DFT results

* monoclinic PbBi2O4 in C2/m, #12: r²SCAN+rVV10 (remark: doubtful: it relaxed to a cell whose proportions differ from the given one's by over 8%) calculated smallest direct gap 1.497 eV
* orthorhombic SnSSe in I2_12_12_1, #24: r²SCAN lattice constant a 5.922 Å, lattice constant b 6.101 Å, lattice constant c 10.20 Å, density 4.143 g/cm³, mean distance to the nearest neighbour 2.459 Å
* rhombohedral InSbSeTe2 in R-3m, #166, R-3m order with 0% unlike pairs: rev-vdW-DF2 volume 29.8 Å³ per atom
* orthorhombic FeCo3Ni4 in Immm, #71, +0.8% biaxial strain in the (100) plane: EAM (force field) volume 11.1 Å³ per atom
* Cr6CoAl in P4/mmm: mBEEF (remark: doubtful) density of states within about 0.2 eV of the Fermi level 0.604 states/eV per atom, spin polarisation near the Fermi level 67.48 %, largest spin moment on one atom 2.298 μB
* monoclinic InSe in C2/m, #12, -1% uniaxial strain along [100]: HISS calculated band gap 2.10 eV [experimental value: unstrained InSe (γ, R3m): band gap 1.25 eV (single crystal, 298 K, PL peak energy, exfoliated multilayer flake about 20 nm thick, photoluminescence)]
* 1T-TiSe2, +0.75% uniaxial strain along [1-100]: r²SCAN+D3(BJ) lattice constant a 3.556 Å, lattice constant c 6.015 Å, density 5.212 g/cm³, mean distance to the nearest neighbour 2.547 Å, shortest distance from Se to its first shell of neighbours 2.547 Å, longest distance from Se to its first shell of neighbours 2.553 Å [experimental value: unstrained TiSe2 (CdI2 type (C6), P-3m1): a = 3.54, c = 5.99 Å; unstrained TiSe2 (hexagonal, P-3m1): density 5.26 g/cm³]
* cubic TiMo3 in Fm-3m, #225: PBEsol volume 15.2 Å³ per atom
* rhombohedral W2Mn3Co in R-3m, #166: WC (remark: doubtful: it includes the strain energy of another functional's geometry) formation energy -0.11 eV per atom
* orthorhombic Mg4SSe2Te in C222, #21, +0.8% uniaxial strain along [001]: r²SCAN lattice constant a 5.959 Å, lattice constant b 17.99 Å, lattice constant c 12.05 Å, density 3.198 g/cm³, mean distance to the nearest neighbour 2.540 Å, shortest distance from S to its first shell of neighbours 2.472 Å
* orthorhombic Lu3AlO6 in Cmc2_1, #36, +3.6% biaxial strain in the (100) plane, other dimensions held: HSE06 calculated smallest direct gap 5.638 eV, energy relative to the unstrained cell 35.11 meV/atom, mean in-plane stress, positive in tension 11.49 GPa
* trigonal CsMnOsO6 in P-31m, #162: r²SCAN density 5.244 g/cm³, mean distance to the nearest neighbour 2.006 Å, lattice constant a 5.158 Å, lattice constant c 13.03 Å